Simulation summary

crystal  space group  case  experimental value  method  computed band gap [eV]
Zr-Ti-Cu-Ag compound Zr₄Ti₄CuAg₃  Cm  +3% (010) biaxial strain, out-of-plane dimension fixed  -  r2SCAN meta-GGA  0.00
Ni₃N (nickel nitride)  P6₃22  +3% (101̄0) biaxial strain, out-of-plane dimension fixed  -  HISS  0.00
GaBN₂  P4̄m2  -  -  DFT-LDA  3.11
CaPbAl₂O₅ (calcium lead aluminum oxide)  Cm  -  -  MGGAC  2.48
CaLaAuGa  P4/nmm  -  -  DFT (PBEsol)  0.00
hexagonal La2O3  P-3m1  +2% biaxial strain in the (11-20) plane  unstrained La2O3 (P-3m1): band gap 6.0 eV  DFT-LDA  3.66
PdPt4  C2/m  +1% uniaxial strain along [010], other dimensions held  -  r2SCAN meta-GGA  0.00
Cu-Fe-Bi compound CuFeBi  P4/nmm  uniaxial [001] strain of +1.6%, laterally clamped  -  HISS  0.00